Computed values

Formula & Symmetry & Case & Functional & Direction-averaged hole mass m$_{h}$ (harmonic mean) [m_e] & Strain energy per atom [meV/atom] & ⟨σ$_{∥}$⟩ (tension positive) [GPa] \\
\hline
ordered Hg$_{0.25}$Zn$_{0.75}$S & #156 & -1% biaxial strain in the (0001) plane & DFT-PBEsol & 0.400 & 1.661 & -1.302 \\